DFT results

With DFT (LDA), we obtain for monoclinic CuPbS₃Y (space group P2₁/m) (remark: doubtful: it includes the strain energy of another functional's geometry) an E_form of -1.23 eV atom⁻¹.
With PET-OMat-S (machine-learned potential), we obtain for cubic AsErPd (space group F4̄3m) (remark: without LO-TO splitting) a highest Γ-point phonon frequency of 153 1/cm.
With DFT-r2SCAN, we obtain for tetragonal CdCo₂GaIr₂Ti₂ (space group P4̄m2) (on the lattice of Ti2Ir2Co2ZnGa) a ⟨d_NN⟩ of 2.567 angstrom and a mean bond length between the Cd site and its 8 nearest neighbours of 2.631 angstrom.
Calculations on tetragonal Au₄Ni (space group I4/mmm) with DFT-r2SCAN yield an E_form of 0.05 eV atom⁻¹.